| Crystal | Symmetry | Theory | Result |
|---|---|---|---|
| tetragonal La1 Pd5 Si2 Y1 | P4/mmm, No. 123 | r2SCAN | lanthanum 5d density of states at the Fermi energy per eV per lanthanum atom 0.21; lanthanum 4f density of states at the Fermi energy per eV per lanthanum atom 0.035; yttrium 4d density of states at the Fermi energy per eV per yttrium atom 0.63; palladium 4d density of states at the Fermi energy per eV per palladium atom 0.18; silicon 3p density of states at the Fermi energy per eV per silicon atom 0.39 |
| UIn3 | Pm-3m | r2SCAN | uranium 6d density of states at the Fermi energy per eV per uranium atom 0.50; uranium 5f density of states at the Fermi energy per eV per uranium atom 0.61; indium 5s density of states at the Fermi energy per eV per indium atom 0.043; indium 5p density of states at the Fermi energy per eV per indium atom 0.19 |
| La3Y2NbN6 | C2/m | r2SCAN | lanthanum 5d density of states at the Fermi energy per eV per lanthanum atom 0.40; lanthanum 4f density of states at the Fermi energy per eV per lanthanum atom 0.072; yttrium 4d density of states at the Fermi energy per eV per yttrium atom 0.22; niobium 4d density of states at the Fermi energy per eV per niobium atom 0.37; nitrogen 2p density of states at the Fermi energy per eV per nitrogen atom 0.079 |
| orthorhombic Sb5 Si1 Y10 | Pmc2₁, No. 26 | r²SCAN+rVV10 | yttrium 4d density of states at the Fermi energy per eV per yttrium atom 0.94; silicon 3p density of states at the Fermi energy per eV per silicon atom 0.13; antimony 5s density of states at the Fermi energy per eV per antimony atom 0.007; antimony 5p density of states at the Fermi energy per eV per antimony atom 0.079 |
| orthorhombic Mo1 Ni6 Sb1 | Pmm2, No. 25 | r2SCAN | molybdenum 4d density of states at the Fermi energy per eV per molybdenum atom 1.31; nickel 3d density of states at the Fermi energy per eV per nickel atom 0.62; antimony 5s density of states at the Fermi energy per eV per antimony atom 0.050; antimony 5p density of states at the Fermi energy per eV per antimony atom 0.20 |
| tetragonal Ir2 La1 Ti1 Zn1 | I4̄m2, No. 119 | r2SCAN | lanthanum 5d density of states at the Fermi energy per eV per lanthanum atom 0.53; lanthanum 4f density of states at the Fermi energy per eV per lanthanum atom 0.070; titanium 3d density of states at the Fermi energy per eV per titanium atom 0.87; iridium 5d density of states at the Fermi energy per eV per iridium atom 0.21; zinc 3d density of states at the Fermi energy per eV per zinc atom 0.012 |
| trigonal Al1 O9 Sr3 V2 | P3̄m1, No. 164 | r²SCAN+U | strontium 4d density of states at the Fermi energy per eV per strontium atom 0.020; aluminum 3p density of states at the Fermi energy per eV per aluminum atom 0.006; vanadium 3d density of states at the Fermi energy per eV per vanadium atom 1.09; oxygen 2p density of states at the Fermi energy per eV per oxygen atom 0.078 |
| monoclinic In1 La4 Se1 Te2 | P2/m, No. 10 | r²SCAN+rVV10 | selenium 4p density of states at the Fermi energy per eV per selenium atom 0.045 |
| BaIr2Si2 | Fddd | r2SCAN | barium 5d density of states at the Fermi energy per eV per barium atom 0.40; iridium 5d density of states at the Fermi energy per eV per iridium atom 0.68; silicon 3p density of states at the Fermi energy per eV per silicon atom 0.26 |
| Ti2IrTe6 | C2/m | r²SCAN+rVV10 | titanium 3d density of states at the Fermi energy per eV per titanium atom 0.43; iridium 5d density of states at the Fermi energy per eV per iridium atom 0.17; tellurium 5s density of states at the Fermi energy per eV per tellurium atom 0.004; tellurium 5p density of states at the Fermi energy per eV per tellurium atom 0.20 |
| hexagonal Gd1 Hg1 Pd1 | P6̄2m, No. 189 | r2SCAN | gadolinium 5d density of states at the Fermi energy per eV per gadolinium atom 0.97; gadolinium 4f density of states at the Fermi energy per eV per gadolinium atom 0.062; palladium 4d density of states at the Fermi energy per eV per palladium atom 0.14; mercury 5d density of states at the Fermi energy per eV per mercury atom 0.020 |
| FeCoB | Pnma | r2SCAN | iron 3d density of states at the Fermi energy per eV per iron atom 0.48; cobalt 3d density of states at the Fermi energy per eV per cobalt atom 0.56; boron 2p density of states at the Fermi energy per eV per boron atom 0.14 |
| monoclinic As1 Cu1 O5 Sn1 | C2/c, No. 15 | r2SCAN | copper 3d density of states at the Fermi energy per eV per copper atom 0.70; tin 5s density of states at the Fermi energy per eV per tin atom 0.004; tin 5p density of states at the Fermi energy per eV per tin atom 0.003; arsenic 4s density of states at the Fermi energy per eV per arsenic atom 0.002; arsenic 4p density of states at the Fermi energy per eV per arsenic atom 0.003; oxygen 2p density of states at the Fermi energy per eV per oxygen atom 0.022 |
| hexagonal Ge1 Nb2 V3 | P6₃/mmc, No. 194 | r2SCAN | niobium 4d density of states at the Fermi energy per eV per niobium atom 0.75; vanadium 3d density of states at the Fermi energy per eV per vanadium atom 1.09; germanium 4s density of states at the Fermi energy per eV per germanium atom 0.035; germanium 4p density of states at the Fermi energy per eV per germanium atom 0.25 |
| monoclinic Cl17 Yb8 | C2/c, No. 15 | r2SCAN | ytterbium 5d density of states at the Fermi energy per eV per ytterbium atom 0.007; ytterbium 4f density of states at the Fermi energy per eV per ytterbium atom 2.84; chlorine 3p density of states at the Fermi energy per eV per chlorine atom 0.010 |
| tetragonal Al4 Au3 Ba2 Ga1 | P4̄m2, No. 115 | r2SCAN | barium 5d density of states at the Fermi energy per eV per barium atom 0.71; gold 5d density of states at the Fermi energy per eV per gold atom 0.093; gallium 4s density of states at the Fermi energy per eV per gallium atom 0.054; gallium 4p density of states at the Fermi energy per eV per gallium atom 0.32; aluminum 3p density of states at the Fermi energy per eV per aluminum atom 0.62 |